| Formula | Case | Functional | Remark | Result |
|---|---|---|---|---|
| (CH3)3CNH2(ads) → CH3C(CH2)(CH3)NH2(ads) + H(ads) on Ru(0001) at a NH precoverage of 7.9 nm⁻² | surface cell area 1.02 nm² | harmonic transition-state theory on r2SCAN+rVV10//rev-vdW-DF2 | the same calculation in rev-vdW-DF2 missed its lab check on clean surfaces' barriers; any barrier to entering the layer is left out; may be too fast, as any rise to the separated fragments isn't counted | log10 of the reactive sticking probability at 300 °C, assuming no blocking by the layer -1.9 |
| surface reaction CH3CH2OH(ads) → CH2CH2OH(ads) + H(ads) on Ir(111) precovered with 1.9 ethylcyclopentadienyl groups per nm² | surface cell area 1.61 nm² | harmonic transition-state theory on RPBE//rev-vdW-DF2 | any barrier to entering the layer is left out | log10 of the reactive sticking probability at 300 °C, assuming no blocking by the layer -15.5 |
| CH3OH(ads) → CH3O(ads) + H(ads) on Rh(111) at a PF3 precoverage of 3.0 nm⁻² | surface cell area 1.01 nm² | harmonic transition-state theory on rev-vdW-DF2 | this method missed its lab check on clean surfaces' barriers; any barrier to entering the layer is left out | log10 of the reactive sticking probability at 300 °C, assuming no blocking by the layer -3.0 |
| elementary step Co(CH2CHCH2)(CO)3* → Co(CH2CHCH)(CO)3* + H* on CoSi(100) (Co/Si termination) precovered with 15.4 H nm⁻² | surface cell area 1.56 nm² | harmonic transition-state theory on RPBE//rev-vdW-DF2 | may be too fast, as any rise to the separated fragments isn't counted | log10 of the reactive sticking probability at 300 °C, assuming no blocking by the layer -21.6 |
| HCOOH(ads) → HCOO(ads) + H(ads) on Mo(321) at a N(CH3)2 precoverage of 3.6 nm⁻² | surface cell area 1.11 nm² | harmonic transition-state theory on rev-vdW-DF2 | this method missed its lab check on clean surfaces' barriers; any barrier to entering the layer is left out | log10 of the reactive sticking probability at 300 °C, assuming no blocking by the layer 0.0 |
| reaction TiCpCl3* → TiCl3* + (Cp)* on Si-terminated C54-TiSi2(111) precovered with 7.3 CH3 per nm² | surface cell area 1.36 nm² | harmonic transition-state theory on optB88-vdW//rev-vdW-DF2 | the same calculation in rev-vdW-DF2 missed its lab check on clean surfaces' barriers; the surface itself rearranges; counts from the reactant's rearranged layer; the top may be too high, as its layer is in a higher form than the reactant's; may include a further rebuilding of the surface; only an estimate, as no saddle converged; may be too fast, as any rise to the separated fragments isn't counted | log10 of the reactive sticking probability at 300 °C, assuming no blocking by the layer -22.3 |
| the reaction Sc(acac)3* → Sc(CH3C(O)CHC(CH2)O)(acac)2* + H* on Al/Sc-terminated Al3Sc(111) precovered with 1.5 acac per nm² | 2.03 nm² cell, acac: acetylacetonate | harmonic transition-state theory on RPBE//rev-vdW-DF2 | the barrier may be too high, as the path starts above the reactants' lowest state; the layer rearranges into a higher form than its reference, and a lower one may exist; may be too fast, as any rise to the separated fragments isn't counted | log10 of the reactive sticking probability at 300 °C, assuming no blocking by the layer -33.9 |
| the reaction SiH3Cl* → SiH2Cl* + H* on Si-terminated tetragonal MoSi2(112) precovered with 19.4 Mo per nm² | 1.24 nm² cell | harmonic transition-state theory on optB88-vdW//rev-vdW-DF2 | the same calculation in rev-vdW-DF2 missed its lab check on clean surfaces' barriers; the path may rise further; only an estimate, as no saddle converged | log10 of the reaction probability per gas-surface collision at 300 °C 0.0 |
| reaction Ni(CH2CHCH2)(Cp)* → Ni(Cp)* + CH2CHCH2* on Ni/Si-terminated NiSi(111) precovered with 2.6 N(CH3)2 per nm² | surface cell area 1.16 nm² | harmonic transition-state theory on rev-vdW-DF2 | this method missed its lab check on clean surfaces' barriers; the barrier may be too high, as the path starts above the reactants' lowest state; the layer rearranges into a higher form than its reference, and a lower one may exist; any barrier to entering the layer is left out; may be too fast, as any rise to the separated fragments isn't counted | log10 of the reactive sticking probability at 300 °C, assuming no blocking by the layer -2.3 |